DFT results

| crystal | symmetry | observed | method | calculated band gap [eV] |
|---|---|---|---|---|
| Bi2Ge3O9 | P63/m | - | HSE06, corrected for spin-orbit coupling | 4.5 |
| tetragonal CsAuBr3 perovskite | I4/mmm | optical gap 1.6 eV (distorted perovskite, optical reflectivity) | HSE06, corrected for spin-orbit coupling | 1.5 |